Calculations on the (001) surface of Ir3P2 (space group P4/nmm) with DFT-r2SCAN yield a work function of 4.97 eV.